Computed values

pristine Cu(111), surface Cu atom (bonded to 9 Cu, and to W of the adsorbate; 0.1 Å above the adsorbate-free surface's top heavy atom; one of 3 alike) beside the adsorbed product of the step WCl4* → WCl3* + Cl* (earlier: WCl5 dissociates at its bond to Cl), coverage 1.14 per nm²; RPBE ΔSCF on r2SCAN+rVV10 geometries (remark: its lab check passed, but had no case like this; the product may have lower forms); core-level Cu 2p3/2 binding energy (from the Fermi level, calibrated to one measured line) 932.60 eV; core-level Cu 2p3/2 binding-energy shift (relative to the substrate's own line) -0.21 eV
silicon (100) surface in the 2×1 reconstruction with one hydrogen atom bonded to each dimer atom, Cu atom (in C5H12CuNO; bonded to O and N, and to 2 Si of the surface) of the adsorbed product of the step Si-H* + Cu(dmap)2 → Si-Cu(dmap)* + Hdmap (dmap = 1-dimethylamino-2-propoxo), coverage 0.85 per nm²; PBEsol ΔSCF on r2SCAN+rVV10 geometries (remark: its lab check passed, but had no case like this; its calibration, in a metal, may not carry over; the product may have lower forms; less sure for a transition metal in a compound); core-level Cu 2p3/2 binding energy (from the vacuum level of the adsorbate-free surface, calibrated to one measured line) 937.53 eV